## SrPdSi3 (space group P4/nmm, No. 129)
r2SCAN meta-GGA results
formation energy: -0.5 eV per atom

## Pa3Te (space group Pm-3m, No. 221)
r2SCAN meta-GGA results
formation energy: -0.4 eV per atom

## SnB5O7F3 (space group Cmc21)
r2SCAN meta-GGA results
formation energy: -2.6 eV per atom

## Mg2Ir3Al2 (space group I4/mmm, No. 139)
r2SCAN meta-GGA results
formation energy: -0.8 eV per atom

## InZrTe2 (space group P-6m2, No. 187)
r2SCAN meta-GGA results
formation energy: -0.7 eV per atom

## Ta3RhH (space group Ama2, No. 40)
r2SCAN+rVV10 results
formation energy: -0.3 eV per atom

## Ag2InS2Cl (space group Cmc21, No. 36)
r2SCAN+rVV10 results
formation energy: -0.6 eV per atom

## MnPdGe (space group P-62m, No. 189)
r2SCAN meta-GGA results
formation energy: -0.4 eV per atom

## KIBr4 (space group I4/mcm, No. 140)
r2SCAN+rVV10 results
formation energy: -0.7 eV per atom

## K2NbO3(OH) (space group P21, No. 4)
r2SCAN meta-GGA results
formation energy: -2.3 eV per atom

## B2 MgRh
r2SCAN meta-GGA results
formation energy: -0.5 eV per atom

## BaCu2Sn2 (space group C2/m, No. 12)
r2SCAN meta-GGA results
formation energy: -0.4 eV per atom